Q: What does PET-OMat-S (machine-learned potential) give for Cd$_3$SSe$_2$TeZn (space group Cm) (+3% uniaxial strain along [010])?
A: The strain-induced change in total energy is 3.656 meV/atom and the longitudinal stress in uniaxial tension (+) or compression (−) is 1.351 GPa.